DFT results

[r2SCAN ΔSCF on r2SCAN+rVV10 geometries] amorphous Si3N4 with 4.3 NH2 and 4.3 NH per nm², Si atom (bonded to 2 H and 2 Cl, and to N of the surface) of intact adsorbed SiH2Cl2, coverage 0.86 per nm² (remark: not checked against measurements; one small patch, and a learned potential made the glass; the surface is metastable, as it has a lower form): Si 2p3/2 core-level shift (CLS) referenced to Si with 2 H and 2 Cl neighbors in the free SiH₂Cl₂ molecule = -2.94 eV, Si 2p3/2 initial-state CLS (vs. Si bonded to 2 H and 2 Cl in gas-phase SiH₂Cl₂) = -1.47 eV, core-hole screening contribution to the Si 2p3/2 BE shift (referenced to Si with 2 H and 2 Cl bonded neighbors in SiH₂Cl₂ vapor) = -1.47 eV
[r2SCAN + Boltzmann transport with a constant relaxation time] Pt5SiSb in P4/mmm, r2SCAN structure (remark: this method missed its lab check on Hall coefficients for a constant mean free path): normal Hall coefficient at 295 K (low field along a, negative for n-type conduction) = -2.53 ×10⁻¹⁰ m³/C, weak-field ordinary Hall constant at 295 K for a c-axis field (positive if hole-like) = 2.41 ×10⁻¹⁰ m³/C, ordinary Hall coefficient R_0 in the weak-field limit at 295 K, averaged over directions (negative for electron-like carriers) = -0.881 ×10⁻¹⁰ m³/C